DFT results

r2SCAN gives FeNi2CuN [#123] a density of electronic states g(E) within roughly 0.4 eV on either side of the Fermi level of 0.785 states/eV per atom, a spin polarization near EF of -48.62 %, a maximum phonon frequency at Γ (simulation cell) of 670.8 1/cm and a maximum site-projected spin moment of 2.695 μ_B.
HSE06 predicts that Ga5Al3N6As2 [#156] has a density of electronic states g(E) within roughly 0.4 eV on either side of the Fermi level of 0.074 states/eV per atom.
LDA gives Al3N2As [#186] a density of electronic states g(E) within roughly 0.4 eV on either side of the Fermi level of 0.190 states/eV per atom.
SCAN+rVV10 predicts that Hf3Nb3Pd2 [#71] has a density of electronic states g(E) within roughly 0.4 eV on either side of the Fermi level of 0.836 states/eV per atom.
HSE06 predicts that InGaSbAs [#129] (remark: doubtful) has a density of electronic states g(E) within roughly 0.4 eV on either side of the Fermi level of 0.327 states/eV per atom.
r2SCAN gives Cr4Mg [#2] a density of electronic states g(E) within roughly 0.4 eV on either side of the Fermi level of 0.846 states/eV per atom.
LDA predicts that TaAu [#123] (superlattice period 3 + 3) has a density of electronic states g(E) within roughly 0.4 eV on either side of the Fermi level of 0.549 states/eV per atom.
PBEsol predicts that Pd2InF8 [#12] (under uniaxial strain of +1% in the [010] direction) has a density of electronic states g(E) within roughly 0.4 eV on either side of the Fermi level of 0.271 states/eV per atom, a strain-induced change in total energy of 0.390 meV per atom and an axial stress under uniaxial loading (tensile positive) of 1.161 GPa.
AM05 predicts that Cr8Al3C [P422] has a density of electronic states g(E) within roughly 0.4 eV on either side of the Fermi level of 0.942 states/eV per atom.
HSE06 predicts that Sc3ZnAl2 [#123] has a density of electronic states g(E) within roughly 0.4 eV on either side of the Fermi level of 0.396 states/eV per atom.
r2SCAN predicts that HfZnIn2 [#12] has a density of electronic states g(E) within roughly 0.4 eV on either side of the Fermi level of 0.296 states/eV per atom.
HSE06 gives Sr3TiAl2O9 [#164] (biaxially strained by +1% in the (0001) plane, cell otherwise fixed) a density of electronic states g(E) within roughly 0.4 eV on either side of the Fermi level of 0.406 states/eV per atom, a strain-induced change in total energy of 2.882 meV per atom and a half-trace of the in-plane stress tensor (compression negative) of 3.978 GPa.